DFT results

With HSE, we obtain for As2 Ni5 (space group Ibam) an electronic density of states near the Fermi level (within about 0.4 eV) of 0.375 states/eV per atom.

Calculations on As1 Pd1 Sr1 (space group P6_3/mmc) with HSE yield a calculated E_gap of 0.00 eV.

Calculations on a (100)-oriented Co1 Ir1 surface (space group Pnma) (9.1-Å-thick slab) with GGA-PBEsol yield a magnetic moment per atom of 0.78 μB per atom.

Calculations on a (111)-oriented Au1 Ga2 surface (space group Fm-3m) (10.5-Å-thick slab) with GGA-PBEsol yield an electronic density of states near the Fermi level (within about 0.2 eV) of 0.440 states/eV per atom.

With OFR2, we obtain for Ga substituting for Pt (site 1 of 3) in PtPdSi (space group Pm) (1 in 12) an electronic density of states near the Fermi level (within about 0.4 eV) of 0.177 states/eV per atom.

Calculations on Au1 Cu2 Mg1 (space group P4/mmm) with r2SCAN+SOC yield an electronic density of states near the Fermi level (within about 0.4 eV) of 0.308 states/eV per atom.

With r²SCAN, we obtain for neutral antisite scandium on the aluminum sublattice in Al1 Mg3 Sc4 (space group P4/mmm) (calculated in a cell of 32 atoms) an electronic density of states near the Fermi level (within about 0.4 eV) of 0.981 states/eV per atom.

Calculations on the (100) surface of BaPtNiAl5 (space group Imm2) (10.3 Å film) with WC yield a work function φ of 3.44 eV.

Calculations on Cu1 Ga5 Ti4 (space group P4/m) with MS0 (remark: doubtful: it includes the strain energy of another functional's geometry) yield an enthalpy of formation of -0.50 eV atom⁻¹.

With PBEsol+SOC, we obtain for HoVO4 (space group I41/amd) (remark: doubtful) a maximum site-projected spin moment of 3.752 Bohr magnetons and a highest atom-resolved orbital moment mL in absolute value of 4.394 Bohr magnetons.

With GGA-PBEsol, we obtain for the (100) surface of YbMn2Ge2 (space group I4/mmm) (5.8 Å film) a surface energy σ of 1.82 J/m2.

Calculations on F13 S1 Sr4 Zn3 (space group P1) (two widely spaced dopants) with HSE (remark: doubtful) yield a calculated maximum gap around the Fermi energy of 4.328 eV.